| crystal | symmetry | system | theory | remark | result |
|---|---|---|---|---|---|
| α-Al2O3 | - | C_{Al}-v_{O} pair, net spin 0 μB at charge +1 and 1 μB at charge 0, in a metastable form at charge 0 | r2SCAN meta-GGA | one charge is never the lowest (negative U); such energies were too low in their lab check | vertical emission energy if radiative (electron capture at charge +1) 1.76 eV; vertical photoionization energy (electron release from charge 0) 4.94 eV; vertical emission energy if radiative (hole capture at charge 0) 2.21 eV; vertical photoionization energy (hole release from charge +1) 5.39 eV |
| amorphous In-Ga oxide (In:Ga = 1:1) | - | 17 O atoms (those within 4 Å of the defect) at an O vacancy with one H 2.6 Å away (charge -1; as H on metal; the missing O was bonded to 2 In and 1 Ga; the metals nearest to the vacant site are Ga at 1.6 Å, In at 1.9 Å, In at 2.0 Å, Ga at 3.6 Å and In at 3.7 Å) | r2SCAN meta-GGA | not checked against measurements; a learned potential made the glass; metals trap two of the electrons, and in HSE06 such forms are almost never as stable as charge +1; without the cell's charged background, about 0.2 eV higher per unit of positive charge | mean initial-state O 1s binding-energy shift (relative to the same atoms without the defect) -0.12 eV |
| MoC | P-6m2 | Ti on Mo's site | r2SCAN meta-GGA | not checked against measurements | solution energy (against bulk Ti and bulk Mo) -0.03 eV |
| x = 1.75 composition of a-SiOₓ modeled by Si40O70 | - | one He atom, at one cell's bottleneck, in a ring of 10 Si and 9 O atoms, centred 2.19 Å from the nearest atom of the undisturbed glass, closest contact He to O 2.36 Å | r2SCAN+rVV10 | the glass is a bond-switching model | length of the hop over the barrier 5.8 Å; largest net move of an atom of the glass in the hop over the barrier 0.0 Å; barrier of that single hop from its shallower side (at coarser settings) 0.29 eV; barrier of that single hop from its deeper side (at coarser settings) 0.30 eV |
| α-cristobalite SiO2(101) slab bearing 4.9 single silanols (≡Si-OH) per square nanometer of surface | - | band of the Si-O stretch of OH bonded to Ru and Si (one mode per cell) at the reacting site after the step O-Ru(C5H5)(CO)2* + H2O → O-Ru(OH)(CO)2* + CpH (earlier: RuCpEt(CO)2 binds at O-H and loses Et as C2H6), 1.6 nm² cell | GGA-PBEsol | the product may have lower forms | mean length of the stretching bonds 1.684 Å |
| w-AlN | - | Zn_{Al} center, charge 0, spin 1/2, about C3v symmetry, nucleus: Al with 4 N at 1.85 to 1.91 Å, 3.76 Å from the atom with the most spin, mean of 6 alike | HSE06 hybrid DFT | the isotropic part lacks core polarization | principal ²⁷Al hyperfine value (smallest in size) -1.56 MHz; principal ²⁷Al hyperfine value (middle in size) -2.37 MHz; principal ²⁷Al hyperfine value (largest in size) -2.44 MHz |
| c-Si | - | Bi_{Si}-Te_{Si} pair, charge 0, spin 1/2, about C3v symmetry, nucleus: Si with 4 Si at 2.36 Å, 4.48 Å from the atom with the most spin, mean of 3 alike, the higher in isotropic coupling's size of 2 such | PBEsol on HSE06 geometries | probably depends on the cell's size; the isotropic part lacks core polarization | isotropic ²⁹Si hyperfine coupling a -24.2 MHz; axial ²⁹Si hyperfine coupling b (A∥ = a + 2b) 0.10 MHz |
| missing O atom near the interface of a HfSiO4 film on Si(001) | - | 1.2 Å into the amorphous HfSiO4 from interface 2, the lower (001) face of Si against HfSiO4, at a site bonded to 1 Hf + 1 Si | TASK | one site in one model; one charge is only metastable; the same calculation in HSE06 missed its lab check | transition level above valence band of Si (+1/0) -0.74 eV |
| 4H-SiC | P6_3mc | O_{C}-Ti_{Si} pair, 4H polytype, charge +1, spin 1/2, on the hexagonal site of C and the quasi-cubic site of Si, about Cs symmetry, nucleus: Si with 4 C at 1.85 to 1.91 Å, 3.23 Å from the atom with the most spin, mean of 2 alike | HSE06 hybrid DFT | the isotropic part lacks core polarization | isotropic ²⁹Si hyperfine coupling a -12.3 MHz; axial ²⁹Si hyperfine coupling b (A∥ = a + 2b) -0.69 MHz |
| Si at the coincidence boundary between Ir (111) and Ti (0001) | - | substituting for Ir 1.1 Å from the interface plane, one solute atom per 1.02 nm², matched at 16:13 surface cells, rotated by 13.9°, Ti strained by 2.7% and 2.7% | r2SCAN meta-GGA | not checked against measurements; an idealized interface, with no sites tried inside the Ti; the interface's composition is only metastable; a lower structure may exist | segregation energy from a substitutional site in bulk Ir (negative if bound) 0.08 eV |
| V_O near the interface of amorphous Al2O3 deposited on monolayer MoS2 | - | 5.3 Å into the amorphous Al2O3 from interface 2, at a site bonded to 3 Al | HSE06+D3(BJ) | one site in one model; a metastable level; this method missed its lab check | transition level above valence band of monolayer MoS2 (+1/0) 2.12 eV; transition level below conduction band of monolayer MoS2 (+1/0) 0.00 eV; transition level above valence band of amorphous Al2O3 (+1/0) 3.01 eV; transition level below conduction band of amorphous Al2O3 (+1/0) 2.43 eV |
| H2PO4⁻-mediated Si–N bond breaking in the Si(NH2)(OH)2-N(SiH3)2 cluster model of silicon nitride in water | - | 3 further explicit waters, etchant at 1 mol/L, associative path | ωB97M-V/C-PCM//B3LYP-D4 | this method missed its lab check; probably overstates the barrier, as another protonated group would leave first; ωB97M-V's Si-N barriers are far below those from measured etch rates | Gibbs energy barrier at 25 °C (largest rise from the reactants or any minimum reached first) 42.7 kJ/mol; log10 of the Eyring rate per bond in s⁻¹ (25 °C, 1 mol/L of etchant) 5.3 |
| amorphous In-Ga oxide (In:Ga = 2:1) | - | O atom (bonded to 2 In and 2 Ga; 3.49 Å from the defect) at an O vacancy holding one H (charge +1; as H on metal; the missing O was bonded to 1 In and 2 Ga; nearest metals Ga at 1.8 Å, Ga at 2.0 Å, In at 2.6 Å, In at 3.3 Å and In at 3.3 Å) | HSE06 on r2SCAN geometries | such values missed their lab check; a learned potential made the glass | quadrupole coupling C_Q of ¹⁷O 2.16 MHz |
| Ru(CO)5* on O-precovered Ru(0001), 10.1 O nm⁻² | - | 1.59 nm² cell | rev-vdW-DF2 | this method missed its lab check on clean surfaces; an adsorbed state may be short-lived | adsorption energy (negative if bound) -2.15 eV |
| O vacancy close to the GaN(0001)/HfO2 interface | - | 3.5 Å into the amorphous HfO2 from interface 2, the N face, (000-1), of GaN against HfO2, at a site bonded to 4 Hf | HSE06 hybrid DFT | one site in one model | net spin moment (charge state +2) 0.00 μB; shortest distance across the vacancy, Hf-Hf (charge state +2) 3.20 Å |
| SiFN(CH3)2 adsorbate on a Mo/Si-terminated (110) slab of tetragonal MoSi2 | - | - | rev-vdW-DF2 | - | net Bader charge on the adsorbate -0.27 e; work function change on adsorption (one adsorbate per 1.25 nm²) -0.21 eV; highest harmonic wavenumber of the adsorbate 2991 cm-1 |
| Ta2C | P-3m1 | Be_{i} center | r2SCAN meta-GGA | - | Bader charge of Be -0.20 e; magnetic moment of Be 0 μB; relaxation volume 8.4 Å³; shortest Be-Ta distance 2.26 Å; shortest Be-C distance 2.50 Å |
| clean GaAs(001)-c(4×4)α | - | reaction PH2C(CH3)3(g) → PHC(CH3)3* + H* (dissociative adsorption; PHC(CH3)3 goes to the Ga atom and H to the As atom) at the two atoms of one dimer (bare Ga and bare As), the dimer is the middle one of its block, 1.28 nm² cell | r2SCAN+rVV10 | - | zero-point correction to the activation barrier (from the adsorbed state) -0.12 eV; zero-point correction to the transition-state energy (relative to the separated reactants) -0.09 eV; zero-point correction to the adsorption energy before reaction 0.03 eV; zero-point correction to the reaction energy (from the separated reactants to the product) -0.02 eV |
| amorphous InGaZnO4 with 6.9 OH groups/nm² | - | C atom (in C8H19N2OW; bonded to N and 3 C; one of 2 alike) of the adsorbed product of the step O-W(NtBu)2(NMe2)* + H2O → O-W(NtBu)2(OH)* + HNMe2 (earlier: W(NtBu)2(NMe2)2 binds at O-H and loses NMe2 as HNMe2), coverage 0.86 per nm² | r2SCAN+rVV10 | one small patch, and a learned potential made the glass; the surface is metastable, as it has a lower form; the product may have lower forms | bond length C-N 1.48 Å; bond length C-C 1.53 Å; height above the adsorbate-free surface's top heavy atom 2.1 Å |
| a 2-atom Sb cluster on bare rutile TiO2(110) | - | lowest form found, unreacted with the surface | rev-vdW-DF2 | the same calculation in r2SCAN+rVV10 missed its lab check; depends on the slab's thickness | binding energy per atom against isolated adatoms (positive if bound) 0.55 eV; energy to detach one atom as an isolated adatom 1.11 eV; binding energy per atom against free atoms (positive if bound) 2.13 eV |
| gaseous Fe(acac)3 | - | name: tris(acetylacetonato)iron | ωB97M-V without VV10//ωB97X-D3(BJ) | - | dipole moment 0.84 D |
| gas-phase ligand substitution of MoBr4 with SiH3N(CH3)2, giving Mo(N(CH3)2)Br3 and releasing SiH3Br | - | - | r2SCAN-D4//ωB97X-D3(BJ) | not checked against measurements | reaction enthalpy at 298 K -20.6 kJ/mol |
| O vacancy with 2 N in place of 2 O beside it near the interface of SiO2 on the polar faces of GaN | - | 0.7 Å into the amorphous SiO2 from interface 1, the Ga face, (0001), of GaN against SiO2 | HSE06 hybrid DFT | one site in one model; involves a charge at which two N have bonded as N2 or its anion; its depth differs with its charge; this method missed its lab check | isotropic N-14 hyperfine coupling of the atom with the most spin (charge state +3) 29.0 MHz |
| the reaction NiCp(NO)* → Ni(cyclo[CCHCHCHCH])(NO)* + H* on Ni-terminated δ-Ni2Si(100) (axes b < a < c) precovered with 2.9 N(CH3)2 per nm² | - | 1.05 nm² cell | rev-vdW-DF2 | this method missed its lab check on clean surfaces' barriers; the surface itself rearranges | energy of the transition state relative to the gas-phase reactant -1.09 eV; energy of the transition state less that on the clean surface, both relative to the gas 0.78 eV |
| unmodified niobium (110) | - | ordered monolayer of the amine C8H19N (R-NH2 → RNH2*, R = octyl), 4.34 molecules per nm², 1 per cell | optB88-vdW on rev-vdW-DF2 geometries | not checked against measurements; noisy by about 0.05 eV | work function of the uncoated surface 4.71 eV |
| tetragonal (P42/nmc) ZrO2 with Si on 3.12% of the cation sites and Ce on 3.12% of the cation sites | - | stress-free, one quasi-random Zr30SiCeO64 cell | r2SCAN+rVV10 | - | effective coordination number of O 3.2; mean bond length of O 2.125 Å |
| IrAl3 | P6_3/mmc | Na3As-type structure, in shear on (11-20) along [1-100], other stresses relaxed | r2SCAN meta-GGA | - | strain normal to the plane (at 18.7% shear strain) 3.5 %; strain normal to the plane (at 19.2% shear strain) 3.7 %; strain normal to the plane (at 19.7% shear strain) 4.0 %; strain normal to the plane (at 20.1% shear strain) 5.4 %; strain normal to the plane (at 21% shear strain) 5.8 % |
| amorphous In-Ga-Zn oxide (In:Ga:Zn = 5:1:6) | - | O atom (neighbours Zn at 1.93 Å (which has 4 O), Zn at 1.94 Å (4 O), Ga at 2.02 Å (5 O), In at 2.25 Å (6 O)), defect-free, quenched sample 6, 1 eV broadening, energy scale calibrated to ZnO's measured peak | r2SCAN with a full core hole | not checked against measurements; a learned potential made the glass | peak cross-section of the O K-edge absorption (1st of 2 peaks) 0.98 Mb; peak cross-section of the O K-edge absorption (2nd of 2 peaks) 0.91 Mb |
| short-circuited thin-film capacitor of (001)-oriented P4mm KNbO3 contacted by the SrO planes of two SrNbO3(001) electrodes | - | 17 cation planes thick, ending in NbO2, cubic perovskite SrNbO3 strained to fit the film, started as one domain, polarity named as it started, at the interface that the polarization points toward | r2SCAN+rVV10 | not checked against measurements; the film split into two opposed domains, so its polarization and field are only means | areal density of contacts from the film's Nb to the electrode's O 6.3 per nm²; shortest length of contacts from the film's Nb to the electrode's O 2.16 Å; mean length of contacts from the film's Nb to the electrode's O 2.16 Å; areal density of contacts from the film's O to the electrode's Sr 25.4 per nm²; shortest length of contacts from the film's O to the electrode's Sr 2.65 Å; mean length of contacts from the film's O to the electrode's Sr 2.65 Å |
| added Y atom in a-Si:H (H content 10 at.%) | - | mean over cells' lowest sites | DD-PBE0 on r2SCAN geometries | not checked against measurements; a learned potential made the glass; charge or spin leaves the guest in some cells; an electronic state is unsure | transition level above valence band (+1/0) 0.95 eV |
| (0001)-oriented wurtzite Al0.86B0.14N between shorted (111)-oriented aluminum electrodes | - | 8 cation planes thick, ordered alloy with zigzag chains of the rarer cation, fcc Al strained to fit the film, abrupt single-domain model, at the interface that the polarization points away from | r2SCAN+rVV10 | not checked against measurements; the electrode is strained by up to 5.2%; an electrode reconstructed | areal density of contacts from the film's N to the electrode's Al 12.6 per nm²; shortest length of contacts from the film's N to the electrode's Al 1.92 Å; mean length of contacts from the film's N to the electrode's Al 1.95 Å; areal density of contacts from the film's B to the electrode's Al 1.8 per nm²; shortest length of contacts from the film's B to the electrode's Al 2.32 Å; mean length of contacts from the film's B to the electrode's Al 2.32 Å |
| CuAu-I ordered In0.5Ga0.5As | P-4m2 | S_{As}-Zn_{Ga} pair, In and Ga in alternate (001) planes (the real alloy is mostly random), charge 0, atom: Zn with 3 As at 2.45 to 2.46 Å and 1 S at 2.58 Å, part of the defect | r2SCAN meta-GGA | - | Bader charge of Zn (ground state) 0.65 e |